Calculations on ordered ZrS₀.₂Se₁.₈ in Cm, no. 8 with r2SCAN+D3(BJ) yield a hole mass (harmonic mean over directions) of 0.572 m_e.

With WC, we obtain for Ga₂Al₂PSbAs₂ in Pm, no. 6 (remark: doubtful) a hole mass (harmonic mean over directions) of 0.328 m_e.